MgV$_2$O$_6$ [C2/m], (110) surface, 13.0-Å-thick slab; LDA; electron affinity 5.5 eV
NbRu2Al [P4/mmm]; PET-MAD-S 1.6 (machine-learned potential); formation energy -0.6 eV per atom